Compound & Space group & Case & Theory & Remark & Result \\
\hline
tetragonal Mg1 Rh1 Zn1 & No. 107 & - & DFT (PBEsol) & - & direction-averaged ρλ 13.85 10⁻¹⁶ Ω m²; basal-plane ρλ 15.71 10⁻¹⁶ Ω m²; c-axis resistivity scaling figure of merit (ρ0λ) 11.20 10⁻¹⁶ Ω m²; Hill-averaged Poisson ratio 0.268; speed of sound (longitudinal, polycrystalline) 4.870 km/s; polycrystalline transverse sound velocity 2.744 km/s \\
monoclinic La1 Li2 O4 Rh1 & No. 10 & - & DFT (PBEsol) & doubtful & direction-averaged optical dielectric constant 6.237; static refractive index n(0) averaged over directions 2.497 \\
tetragonal Co2 Ga3 Ir1 & No. 123 & - & SevenNet-l3i5 (machine-learned potential) & - & ω_max(Γ) of the simulation cell 244.3 1/cm \\
triclinic Cl3 Cu2 Hg1 I1 & No. 1 & - & DFT (PBEsol) & - & ΔEf -0.49 eV per atom \\
rhombohedral Pb4 Se2 Sn1 Te3 & No. 160 & - & hybrid DFT (HSE06) & - & calculated energy gap 0.71 eV \\
InH3 & Immm & - & rev-vdW-DF2 & - & electronic density of states near the Fermi level (within about 0.2 eV) 0.219 states/eV per atom; avg. Fermi velocity vF 4.650 10⁵ m/s \\
tetragonal ordered ZnSn₀.₅Ge₀.₅P₂ & No. 82 & - & MACE-MPA-0 (machine-learned potential) & without LO-TO splitting & ω_max(Γ) 335 1/cm \\
trigonal Ag1 Cs1 F6 Hf1 & No. 149 & - & HSE12 & - & mean atomic volume 22.6 Å3/atom \\
trigonal In1 K1 Se2 & No. 164 & - & DFT (r2SCAN) & - & me* 0.17 m_e \\
rhombohedral Al1 Cu2 O4 Sc1 & No. 166 & (1,1) superlattice & DFT (PBEsol) & - & calculated energy gap 1.90 eV \\
trigonal ordered ZnS₀.₈Te₀.₂ & No. 156 & - & hybrid DFT (HSE06) & - & calculated energy gap 1.11 eV \\
Ti2MoC2Si & P3m1 & - & PET-MAD-S 1.6 (machine-learned potential) & - & polycrystalline shear modulus in the Voigt-Reuss-Hill approximation 101.7 GPa; Young's modulus (Voigt–Reuss–Hill average) 257.8 GPa; elastic stiffness constant C11 275.9 GPa; elastic stiffness constant C12 98.81 GPa; elastic stiffness constant C13 154.1 GPa; elastic stiffness constant C33 324.7 GPa \\